| compound | symmetry | functional | result |
|---|---|---|---|
| ScAgSn2 (212) surface | P4/mmm, No. 123 | DFT-r2SCAN | surface energy σ 0.72 J m⁻² |
| Ca4Al2Si2O11 | C2, No. 5 | r2SCAN+rVV10 | V/N 10.7 Å^3/atom |